(112̄1) grain boundary in ruthenium with sulfur replacing the host atom at the more open site; PET-MAD (a learned potential); segregation energy per defect: -1.21 eV; boundary energy: -0.243 J/m²; excess volume: 0.615 Å
Σ5(310) molybdenum grain boundary with oxygen segregated to interstitial site 1 and carbon to both interstitial site 3 and the tight substitutional site; PET-MAD (a learned potential); segregation energy per defect: -1.75 eV; excess volume: 1.27 Å
indium impurity occupying silicon site 1 in plane 4, surrounded by 4 Si, at an amorphous Pt₀.₅₀Si₀.₅₀ contact on silicon (sample 1); r²SCAN; volume added by the dopant: 6.93 Å³; energy left once the dopant is taken out: 0.00021 eV; volume change left once the dopant is taken out, in size: 0.083 Å³
Cu Σ3(112) grain boundary (structure 2); PET-MAD (a learned potential); boundary energy: 1.04 J/m²; excess volume: 0.289 Å
Σ3(112) Cu grain boundary co-doped with C and O at interstitial positions 1 and 2 respectively; PET-MAD (a learned potential); segregation energy per defect: -0.403 eV; boundary energy: -0.171 J/m²; excess volume: 0.790 Å
amorphous Pt₀.₅₀Si₀.₅₀ contact to Si with Ga substituted for Si at film site 10 (neighbours: 5 Pt, sample 3); HSE06 + SOC; segregation energy from the bulk: -1.37 eV; shift of the electron barrier: 0.00265 eV
P migration along the Si⁰–Si²⁺–O path at the Si(001)/SiO₂ interface (model A, entry 34, Si–Si distance 2.38 Å, Si–O–Si angle 142°); PET-MAD (a learned potential); energy change in the hop: 1.19 eV; migration barrier: 1.76 eV
O adsorbed on monolayer Mo on Ag/Au(111); PET-MAD (a learned potential); O adsorption energy at 1/4 ML: -6.61 eV; O adsorption energy from 1/4 to 1/2 ML: -5.20 eV; O adsorption energy from 1/2 to 1 ML: -4.72 eV; upright O vibration at 1/4 ML: 438 cm⁻¹
-3%-strained Al(1 ML)/Mo(110) surface with adsorbed oxygen; PET-MAD (a learned potential); O adsorption energy at 1/4 ML: -5.33 eV; O adsorption energy from 1/4 to 1/2 ML: -5.05 eV; O adsorption energy from 1/2 to 1 ML: -5.96 eV; upright O vibration at 1/4 ML: 386 cm⁻¹
Ar hopping along O-Si⁴⁺-O in large amorphous SiO2, model A (around 18: Si-O-Si 121° and 139°); r2SCAN (CP2K, relaxed, mesh: 1); formation energy relative to the atom in crystalline Si: -6.74 eV; energy change in the hop: -0.149 eV
S_Si impurity at film site 1 in wide sample 8 of the Si/a-Ti₀.₅₀Si₀.₅₀ interface (local coordination 4 Ti + 3 Si); PET-MAD (a learned potential, unrelaxed); segregation energy from the bulk: -1.13 eV
Ga for Si in plane 4 (site 1, with 2 Ge and 2 Si as neighbours) at a contact of amorphous Ti0.62(Si,Ge)0.38 on Si0.5Ge0.5, sample 1; r2SCAN (VASP, relaxed, k points: 6); segregation energy from the bulk: -0.115 eV; shift of the electron barrier: 0.528 eV; volume added by the dopant: 2.01 Å³
a Σ17(410) grain boundary in Cu with S in hole 1 and S in hole 3; PET-MAD (a learned potential, grain ang: 16, relaxed ang: 12); segregation energy per defect: -1.04 eV; excess volume: 1.49 Å
substitutional S on Si site 1 (3 Ge and 1 Si neighbors) in layer 2 of the a-Ti₀.₅₀(Si,Ge)0.50/Si₀.₅Ge₀.₅ interface (sample 11); r2SCAN (our DFT code, unrelaxed); segregation energy from the bulk: -0.558 eV; shift of the electron barrier: -0.785 eV
Sb moving between two O atoms bonded to the same Si⁴⁺ at the Si(111)/SiO₂ interface (model A, around site 7, with Si–O–Si angles of 131° and 127°); PET-MAD (a learned potential); formation energy relative to the atom in crystalline Si: 4.12 eV; energy change in the hop: 0.939 eV
Σ17(410) grain boundary in Cu with C at both interstitial site 2 and the loose substitutional site, and S at the tight substitutional site; PET-MAD (a learned potential); segregation energy per defect: -1.08 eV; boundary energy: -1.02 J/m²; excess volume: 1.39 Å
Se hopping along Si⁴⁺-O-Si⁴⁺ in amorphous SiO2, model B (across 16: Si-O-Si 130°) at -2.1% strain; r2SCAN (VASP, relaxed); energy change in the hop: 0.064 eV; migration barrier: 0.995 eV
O* on +1%-strained Ru_ML/Rh/Ru(0001); BEEF-vdW (Quantum ESPRESSO); O adsorption energy at 1/4 ML: -2.96 eV; upright O vibration at 1/4 ML: 469 cm⁻¹
antimony impurity occupying silicon site 1 in plane 2, surrounded by 4 Si, at an amorphous Ti₀.₃₃Si₀.₆₇ contact on silicon (sample 1); PET-MAD (a learned potential, unrelaxed); segregation energy from the bulk: -0.085 eV
Sn for Ge in plane 2 (site 4, with 1 Ti, 3 Ge and 1 Si as neighbours) at a contact of amorphous Ti0.33(Si,Ge)0.67 on Si0.5Ge0.5, sample 4; a tunnelling model on HSE06 + SOC; log10 of the contact resistivity in Ω cm²: -8.94
Σ7(123) grain boundary in Cu with C at interstitial sites 1 and 2; r2SCAN (VASP, on a learned potential's structure, mesh ang: 32); segregation energy per defect: -0.811 eV; boundary energy: -0.11 J/m²
Ru (101̄3) GB with C_i (site 1) + V_Ru (loose site); PET-MAD (a learned potential); segregation energy per defect: -0.277 eV; boundary energy: 1.85 J/m²; excess volume: 0.601 Å
Se-for-Si substitution in layer 1 of a-Ti₀.₅₀Si₀.₅₀/Si interface sample 15 (site 1, NN: 2 Ti + 3 Si); PET-MAD (a learned potential, unrelaxed); segregation energy from the bulk: -1.76 eV
Na migration along the Si⁰–Si²⁺–O path at the Si(001)/SiO₂ interface (model A, entry 11, Si–Si distance 2.33 Å, Si–O–Si angle 138°); PET-MAD (a learned potential); energy change in the hop: -0.896 eV; migration barrier: 0.32 eV